Simulation summary

compound; symmetry; system; method; remark; result
wurtzite GaN; P63mc; interstitial Mo, charge +1, spin 1/2, about C3v symmetry, nucleus: Ga with 4 N at 1.92 to 2.00 Å and 1 Mo at 2.69 Å, 2.69 Å from the atom with the most spin, mean of 3 alike; r²SCAN on HSE06 geometries; "the isotropic part lacks core polarization; in a test radical the isotropic part was over 25% off the all-electron value"; "gallium-69 contact hyperfine constant 0.88 MHz; anisotropic part (A∥ − a_iso)/2 of the ⁶⁹Ga hyperfine interaction -0.61 MHz"
product-complex minimum on the gas-phase potential energy surface for the protolysis Rh(CH2CHCH2)3 + CH3SH → Rh(CH2CHCH2)2(CH3S) + CH3CHCH2; -; singlet; ωB97M-V//ωB97X-D3(BJ); not checked against measurements; enthalpy at 298 K with respect to the infinitely separated reactants -61.2 kJ/mol
ZnInGaO4; R3m; interstitial As, ordered model, charge +3, no free-carrier scattering, 1e20 defects/cm³; PBEsol (partly with r²SCAN force constants) + T-matrix and Boltzmann transport; "the same calculation in r2SCAN missed its lab check on dopants that give free carriers; the defect's scattering is probably a little low; the real, disordered material conducts heat much less well; rough, as an atom is too loosely held to be harmonic"; "average inverse relaxation time for phonon-defect scattering at 0.5 THz (force-constant change ΔK only) 0.65 ns⁻¹; average inverse relaxation time for phonon-defect scattering at 1 THz (force-constant change ΔK only) 130 ns⁻¹; average inverse relaxation time for phonon-defect scattering at 1.5 THz (force-constant change ΔK only) 62 ns⁻¹; average inverse relaxation time for phonon-defect scattering at 2 THz (force-constant change ΔK only) 120 ns⁻¹; average inverse relaxation time for phonon-defect scattering at 3 THz (force-constant change ΔK only) 150 ns⁻¹; average inverse relaxation time for phonon-defect scattering at 4 THz (force-constant change ΔK only) 140 ns⁻¹"
zinc-blende GaP; F-43m; Si on Ga's site next to Te on P's site, charge 0, C3v symmetry, local vibrational mode: the 2nd highest of 3, mostly of atoms other than the defect's Si, 2-fold degenerate, in a phonon gap; PBEsol at r²SCAN's lattice; its lab check passed, but had no case like this; harmonic frequency calculated in the 64-atom host supercell with one k-point 310 cm-1
SnS2; P-3m1; 1T polytype, in tension along [10-10], other stresses relaxed; r²SCAN+rVV10; -; "effective elastic modulus of the slowest sound wave at tensile strain ε = 10% 9.4 GPa; effective elastic modulus of the slowest sound wave at tensile strain ε = 12.5% 8.6 GPa"
diffusion of the pair of substitutional As and a vacancy on Si sites along the (112)[1-10] symmetric tilt grain boundary in C11b MoSi2; -; -; PBEsol; not checked against measurements; "migration energy barrier in the [1-10] direction 2.33 eV; migration energy barrier in the [11-1] direction 2.73 eV; migration barrier along the easiest direction, referenced to bulk 1.41 eV; migration barrier in the easiest direction minus the bulk's, plus the segregation energy -0.54 eV"
hafnium(IV) carbide(111) surface; Fm-3m; 16.1 Å slab, with a stepped cut in a cell of 6.56 × 6.56 Å at 60°, on one of the slab's two faces, for the C atom 2.35 Å below the outermost atom; r²SCAN; "r2SCAN probably overstates the clean faces' magnetism; may depend on the slab's thickness"; "q_Bader -2.04 e; minimum C-Hf distance 2.187 angstrom; atomic magnetic moment 0.01 Bohr magnetons"
carborundum; F-43m; B dopant on the Si sublattice at the C-core Lomer dislocation (pure edge), Burgers vector 1/2⟨110⟩, line along ⟨110⟩, glide plane (001), core structure: 5/7 ring, one defect per 12.3 Å of line; r²SCAN; the crystal between the cell's cores is strongly sheared; "shortest interatomic distance to B at the core in charge state 0 1.54 angstrom; q_Löwdin(B) at the dislocation core, defect charge q = 0 0.16 e; local magnetic moment of B at the dislocation core, charge state 0 (Hirshfeld partitioning) 0.03 Bohr magnetons; distance of the lowest-energy site from the dislocation core centre, charge state 0 2.2 angstrom; excess Voronoi volume of its most stable site in the clean dislocation core, for charge state 0 -6.4 %"
an N vacancy near the interface of Al2O3 on Al0.25Ga0.75N(0001); -; 4.0 Å into the Al0.25Ga0.75N from interface 1, the Ga face, (0001), of Al0.25Ga0.75N against Al2O3, total charge +1, reaction: the N vacancy + H2 → 2 H on its cations; r²SCAN; "one path at one site in one model; the H2 is bound to the site; a doubtful saddle; no saddle lies above both ends; not checked against measurements"; reverse barrier 1.85 eV
amorphous indium gallium zinc oxide with an atomic ratio of In:Ga:Zn = 1:2:1; -; O atom (bonded to 3 Ga at 1.82 to 2.08 Å), defect-free, quenched sample 6; LAK on r²SCAN geometries; "such values missed their lab check; a learned potential made the glass"; ¹⁷O C_Q 4.70 MHz
amorphous In-Ga-Zn oxide (In:Ga:Zn = 1:4:1); -; "O atom (bonded to 1 In, 1 Ga and 1 Zn; 3.30 Å from the defect) at an O vacancy (charge 0; the missing O was bonded to 1 In and 2 Ga; nearest metals Ga at 1.8 Å, In at 1.8 Å, Ga at 2.6 Å, Ga at 3.3 Å and Ga at 3.3 Å)"; r²SCAN; "such values missed their lab check; a learned potential made the glass"; "¹⁷O C_Q 5.18 MHz; EFG tensor asymmetry 0.16"
Si-rich a-SiN:H with 13 at.% H (Si52N56H16 model); -; reaction Si-H + HCl → Si-Cl + H2 of one molecule with one Si-H bond, at one 1.48 Å bond picked as typical, with the attacked Si bonded to 1 H, 2 N and 1 Si, and the leaving H to 1 Si; PBE0-D3(BJ) on r²SCAN+rVV10 geometries; "barely checked against measurements; the glass is a bond-switching model; probably about 0.2 eV too low, to judge by coupled cluster on molecules; the highest of 2 saddles; a higher saddle may lie on the way"; "energy of the transition state with respect to the separated reactants (free molecule and glass) 1.44 eV; activation energy relative to the molecule's lowest-energy state next to the bond 1.13 eV"
cubic yttrium(III) oxide; Ia-3; point defect H_i, net spin 0 μB at charge +1 and 1 μB at charge 0; HSE06; "one charge is never the lowest (negative U); the host also self-traps holes; such values missed their lab check"; emission bandwidth at 0 K for hole capture by a center of charge 0 0.56 eV
In on Al's site near the interface of Al2O3 on As-terminated In0.5Ga0.5As(001); -; 0.2 Å into the amorphous Al2O3 from interface 1, the upper As-terminated (001) face of In0.5Ga0.5As against Al2O3, at a site bonded to 1 As + 4 O; HSE06; one site in one model; "net spin moment of the cell at charge -2 0.00 Bohr magnetons; d_min of the In atom (bond to O, q = -2) 2.135 angstrom; intrinsic atomic orbital charge, In atom, q = -2 0.58 e"
monoclinic HfO2; P21/c; Nb on Hf's site next to Sc on Hf's site, charge 0; r²SCAN; -; "Bader charge of one O atom 0.6 Å from the defect center -1.19 e; Bader charge of one O atom 2.3 Å from the defect center -1.26 e; q_Bader(O) for one atom 2.4 Å from the defect center (lower of 2 distinct values at this distance) -1.35 e; O QTAIM charge (single atom, 2.4 Å from the defect centre, higher-valued of 2 site types there) -1.24 e; Bader charge of one O atom 2.8 Å from the defect center -1.29 e; q_Bader(O) averaged over 2 atoms 2.9 Å from the defect center -1.31 e"
a single Mo adatom at an A step (with a square microfacet) of Ag(111); -; -; r²SCAN+rVV10; "this method missed its lab check on metal adatoms; the adatom is metastable, as it's lower once it enters or rearranges the surface"; adatom binding energy at the foot of the step, relative to the free atom (negative if bound) -2.626 eV